compound  space group  case  functional  result
Li2CdSiSe4  I-42m  -  rSCAN  electron effective mass 0.21 m_e
SrLa2SnO6  R3  -  r2SCAN+rVV10  hole mass (harmonic mean over directions) 1.531 m_e
Cs2Li3At5  C2/m  +3.6% biaxial strain in the (100) plane, other dimensions held  DFT-HSE06  mean distance to the nearest neighbour 3.123 Å; shortest distance from At to its first shell of neighbours 2.818 Å; longest distance from At to its first shell of neighbours 2.929 Å
NaLa2FeO6  R-3  -  PBEsol+SOC  magnetic moment 0.3 μB/atom